{"formula": "Nb_Hf in the Mo(110)/m-HfO₂(010)/Mo(110) stack", "case": "2.4 Å from the outermost atomic plane of the electrode at interface 1, coordinated by 1 Mo and 5 O, 9.4×10¹³ cm⁻²", "xc": "r²SCAN", "remark": "one site in one model; includes another atom's leaving its site", "defect-induced gain in Bader electrons of the electrode": -0.46, "nearest-neighbour distance of the Nb atom (Nb–O) [Å]": 2.000, "Bader charge of the Nb atom [e]": 1.66}
{"formula": "Si on Zr's site in a stack of amorphous ZrO2 between TiN(001) electrodes with 5.2 more O per nm²", "case": "2.5 Å from the electrode's outer plane at interface 1, at a site bonded to 1 N + 6 O, 8.6×10¹³ per cm²", "xc": "GGA-PBEsol", "remark": "one site in one model", "defect-induced gain in Bader electrons of the electrode": -0.15, "Bader charge of the Si atom [e]": 3.21}